crystal, symmetry, method, longitudinal sound velocity vl (polycrystalline) [km s⁻¹], "speed of sound (shear waves, polycrystal) [km s⁻¹]", Debye temperature (elastic) [K]
Nb8TaW3, C2/m, PBEsol, 4.761, 1.955, 256.4